Simulation summary

Within vdW-DF-cx+U, a neutral Ni vacancy in ilmenite nickel titanium oxide in R-3, No. 148 (40-site supercell) (remark: not the ground state) is found to have a total magnetization of the cell of 12 μB and a largest local magnetic moment (spin contribution) of 1.691 μB.
A neutral Hf vacancy (site 1 of 2) in rhombohedral Hf2MgO6Zn in R3, No. 146 (40-site supercell) was studied in DFT-PBE, where its total magnetization of the cell equals 4.001 μB and its largest local magnetic moment (spin contribution) equals 0.518 μB.